{"compound": "W(110) (clean surface)", "system": "reaction Hf(NEtMe)4 → C12H31HfN4* + H* (by C-H scission; Hf(NEtMe)4 = tetrakis(ethylmethylamido)hafnium) at a full inhibitor layer of trimethoxy(propyl)silane (bound by Si(nPr)(OMe)3 → SiC5H13O2* + CH2O* + ½ H2; 2.0 per nm²), less one molecule per cell,, in-plane cell area 1.48 nm²", "method": "r2SCAN+rVV10", "remark": "an unconfirmed saddle; the reference layer relaxed to a lower form", "Bader net atomic charge of the reacting W at the saddle point [e]": 0.15, "Bader net atomic charge of the reacting C at the saddle point [e]": 0.33, "Bader net atomic charge of the reacting H at the saddle point [e]": -0.28}